wurtzite aluminum nitride [P63mc], Au-on-Al substitution (Au_{Al}), total magnetic moment 2 μB for q = 0 and 1 μB for q = -1 by DFT (r2SCAN) (remark: from an extrapolated curve; such barriers missed their lab check, and real ones can be far lower) → classical hole capture barrier at charge -1 from the configuration coordinate diagram 0.66 eV